First-principles data

With LAK on r2SCAN geometries, we obtain for an O atom (bonded to 2 In, 1 Ga and 1 Zn; 3.21 Å from the defect) at an O vacancy holding two H (charge +2; as one H on metal and a hydroxyl; the missing O was bonded to 1 In, 1 Ga and 1 Zn; nearest metals In at 2.0 Å, Ga at 2.0 Å, Zn at 2.5 Å, Zn at 2.9 Å and Ga at 2.9 Å) in a-InGaZnO4 obtained at a quenching rate of 3 K ps⁻¹ (remark: such values missed their lab check; a learned potential made the glass) a quadrupole coupling C_Q of ¹⁷O of -2.59 MHz.